According to binary-encounter-Bethe (BEB) theory on G0W0 levels//ωB97X-D3(BJ), gaseous Fe(C6H6) (name: (benzene)iron) (remark: not checked against measurements; spin-contaminated) has a total electron-impact ionization cross section at 8 eV of 0.716 Å², a total electron-impact ionization cross section at 10 eV of 1.62 Å², a total electron-impact ionization cross section at 12 eV of 2.79 Å², a total electron-impact ionization cross section at 15 eV of 4.96 Å², a total electron-impact ionization cross section at 20 eV of 8.87 Å² and a total electron-impact ionization cross section at 30 eV of 14.5 Å².

According to binary-encounter-Bethe (BEB) theory on Hartree-Fock orbitals with an ωB97M-V threshold, gaseous RhCp(CO)(thf) (name: carbonyl(cyclopentadienyl)(tetrahydrofuran)rhodium) (remark: not checked against measurements) has a total electron-impact ionization cross section at 8 eV of 0.535 Å², a total electron-impact ionization cross section at 10 eV of 1.34 Å², a total electron-impact ionization cross section at 12 eV of 2.63 Å², a total electron-impact ionization cross section at 15 eV of 5.08 Å², a total electron-impact ionization cross section at 20 eV of 10.8 Å² and a total electron-impact ionization cross section at 30 eV of 20.1 Å².

According to binary-encounter-Bethe (BEB) theory on G0W0 levels//ωB97X-D3(BJ), gaseous La(SH) (name: (sulfanyl)lanthanum) (remark: not checked against measurements; spin-contaminated) has a total electron-impact ionization cross section at 8 eV of 2.25 Å², a total electron-impact ionization cross section at 10 eV of 3.92 Å², a total electron-impact ionization cross section at 12 eV of 5.77 Å², a total electron-impact ionization cross section at 15 eV of 7.97 Å², a total electron-impact ionization cross section at 20 eV of 10.3 Å² and a total electron-impact ionization cross section at 30 eV of 12.5 Å².

According to binary-encounter-Bethe (BEB) theory on Hartree-Fock orbitals with an ωB97M-V threshold, gaseous Fe(C4H6)(CO) (name: (butadiene)(carbonyl)iron) (remark: not checked against measurements; spin-contaminated) has a total electron-impact ionization cross section at 8 eV of 0.165 Å², a total electron-impact ionization cross section at 10 eV of 0.778 Å², a total electron-impact ionization cross section at 12 eV of 1.44 Å² and a total electron-impact ionization cross section at 15 eV of 2.51 Å².

According to binary-encounter-Bethe (BEB) theory on G0W0 levels//ωB97X-D3(BJ), gaseous Ru(iPrCp) (name: (isopropylcyclopentadienyl)ruthenium) (remark: not checked against measurements) has a total electron-impact ionization cross section at 8 eV of 1.16 Å², a total electron-impact ionization cross section at 10 eV of 2.89 Å², a total electron-impact ionization cross section at 12 eV of 4.79 Å², a total electron-impact ionization cross section at 15 eV of 8.51 Å², a total electron-impact ionization cross section at 20 eV of 14.9 Å² and a total electron-impact ionization cross section at 30 eV of 23.4 Å².

At the binary-encounter-Bethe (BEB) theory on G0W0 levels//ωB97X-D3(BJ) level, gaseous RhCp(CO)(NCMe) (name: (acetonitrile)(carbonyl)(cyclopentadienyl)rhodium) (remark: not checked against measurements) shows a total electron-impact ionization cross section at 8 eV of 0.672 Å², a total electron-impact ionization cross section at 10 eV of 2.20 Å², a total electron-impact ionization cross section at 12 eV of 3.96 Å², a total electron-impact ionization cross section at 15 eV of 7.11 Å², a total electron-impact ionization cross section at 20 eV of 13.2 Å² and a total electron-impact ionization cross section at 30 eV of 22.0 Å².

According to binary-encounter-Bethe (BEB) theory on Hartree-Fock orbitals with an ωB97M-V threshold, gaseous Mo(C4H6)(CO)2 (name: (butadiene)dicarbonylmolybdenum) (remark: not checked against measurements) has a total electron-impact ionization cross section at 8 eV of 0.164 Å².

According to binary-encounter-Bethe (BEB) theory on G0W0 levels//ωB97X-D3(BJ), gaseous RuCp(CO) (name: carbonyl(cyclopentadienyl)ruthenium) (remark: not checked against measurements) has a total electron-impact ionization cross section at 8 eV of 0.306 Å², a total electron-impact ionization cross section at 10 eV of 1.43 Å², a total electron-impact ionization cross section at 12 eV of 2.96 Å², a total electron-impact ionization cross section at 15 eV of 5.39 Å², a total electron-impact ionization cross section at 20 eV of 9.97 Å² and a total electron-impact ionization cross section at 30 eV of 16.4 Å².

At the binary-encounter-Bethe (BEB) theory on G0W0 levels//ωB97X-D3(BJ) level, gaseous Mg(iPr-amd)2 (name: bis(N,N'-diisopropylacetamidinato)magnesium) (remark: not checked against measurements) shows a total electron-impact ionization cross section at 8 eV of 0.267 Å², a total electron-impact ionization cross section at 10 eV of 1.21 Å², a total electron-impact ionization cross section at 12 eV of 3.07 Å², a total electron-impact ionization cross section at 15 eV of 9.04 Å², a total electron-impact ionization cross section at 20 eV of 22.2 Å² and a total electron-impact ionization cross section at 30 eV of 40.8 Å².

According to binary-encounter-Bethe (BEB) theory on G0W0 levels//ωB97X-D3(BJ), gaseous ZrCl(OMe) (name: chloro(methoxo)zirconium) (remark: not checked against measurements; a ground state's spin is unsure) has a total electron-impact ionization cross section at 8 eV of 0.366 Å², a total electron-impact ionization cross section at 10 eV of 1.07 Å², a total electron-impact ionization cross section at 12 eV of 1.88 Å², a total electron-impact ionization cross section at 15 eV of 3.90 Å², a total electron-impact ionization cross section at 20 eV of 6.93 Å² and a total electron-impact ionization cross section at 30 eV of 10.8 Å².

According to binary-encounter-Bethe (BEB) theory on Hartree-Fock orbitals with an ωB97M-V threshold, gaseous Mo(NCMe)2 (name: bis(acetonitrile)molybdenum) (remark: not checked against measurements) has a total electron-impact ionization cross section at 8 eV of 0.0544 Å², a total electron-impact ionization cross section at 10 eV of 0.476 Å², a total electron-impact ionization cross section at 12 eV of 1.27 Å², a total electron-impact ionization cross section at 15 eV of 2.94 Å², a total electron-impact ionization cross section at 20 eV of 6.52 Å² and a total electron-impact ionization cross section at 30 eV of 11.8 Å².